Simulation summary

r2SCAN meta-GGA gives Li2Al2SSe3 in C2, monoclinic a hole mass (harmonic mean over directions) of 0.665 m_e. HSE06 hybrid DFT predicts that 9R-barium ruthenate (uniaxial strain ∥ [0001]: +0.8%) has a theoretical band gap of 0.0 eV. r2SCAN meta-GGA predicts that IrSnTe in P2_1/c, monoclinic has a formation energy of -0.4 eV/atom. vdW-DF predicts that MgCd2Hg2Se5 in I-4m2, tetragonal (uniaxial strain ∥ [110]: -3.6%) has a volume of 32 Å³/atom. r2SCAN meta-GGA gives TlNaCdSnS4 in I-4 a mean electron effective mass of 0.56 m_e. DFT-LDA gives RaTiO3 in Pm-3m, cubic (same cell size and shape as RaHfO3) (remark: without LO-TO splitting) a highest zone-center phonon frequency of 406 cm-1. optB88-vdW gives La2ScZrP4 in P2/m, monoclinic (same cell size and shape as Y2ScZrP4) a density of states within about 0.2 eV of the Fermi level of 0.227 states/eV per atom. r²SCAN+SOC gives BaCu2InS4 in I222, orthorhombic (remark: doubtful: it includes the strain energy of another functional's geometry) a formation energy of -1.0 eV/atom. GGA-PBEsol gives In2Ga2N3Sb in R3m (at 4 GPa) a volume of 16 Å³/atom. GGA-PBEsol predicts that Rb2CdF4 in I4/mmm, tetragonal (biaxially strained by +1.6% in the (001) plane) has a lowest optical phonon at the zone centre (negative if imaginary) of 32.61 cm⁻¹, a mean electronic relative permittivity of 2.277, a long-wavelength refractive index (mean over directions) of 1.509 and a birefringence (extraordinary less ordinary index) of -0.003. HLE16 predicts that Ca2CuInS4 in I-42m, tetragonal has a mean electron effective mass of 0.49 m_e. PBEsol+D3(BJ) gives RbNaZnS2 in C2/c, monoclinic a volume of 24 Å³/atom.